InScAl2O6 (#14), (001) facet, thickness t = 5.1 Å; vdW-DF-cx; electron affinity (EA) 4.4 eV
Zn3SeTe2 (#156), (11-20) facet, thickness t = 6.4 Å; RPBE+D3; electron affinity (EA) 3.4 eV
BN (#187), two-dimensional crystal, number of layers: 1; HSEsol; electron affinity (EA) 0.9 eV [measured: BN (cubic, F-43m): electron affinity = -0.3 eV]
ordered In0.5Ga0.5S0.5Te0.5 (#31), (100) facet, thickness t = 4.1 Å; HSE06@PBE; electron affinity (EA) 4.6 eV
BiSbTe3 (#160), two-dimensional crystal, number of layers: 3; PBE+D3(BJ) (remark: doubtful); electron affinity (EA) 4.3 eV
InScO3 (#12), (100) facet, thickness t = 5.7 Å; DFT (PBEsol); electron affinity (EA) 4.2 eV
ordered HgS0.2Se0.4Te0.4 (#160), (11-20) facet, thickness t = 4.4 Å; DFT (PBE); electron affinity (EA) 3.7 eV
ordered SnS1.5Se0.5 (#6), two-dimensional crystal, number of layers: 4; PBEsol+D3(BJ) (remark: doubtful); electron affinity (EA) 5.6 eV
GeTe, (11-20) film, about 10 Å thick; DFT-LDA; electron affinity (EA) 4.3 eV
2H-WSSe, two-dimensional crystal, number of layers: 2; DFT-LDA (remark: doubtful); electron affinity (EA) 3.6 eV
ordered Sn0.5Si0.5O2 (#65), (010) facet, thickness t = 12.9 Å; HSE06@PBE; electron affinity (EA) 5.3 eV
Ga2Al2GeO8 (#12), (001) facet, thickness t = 22.9 Å; DFT (PBEsol); electron affinity (EA) 5.3 eV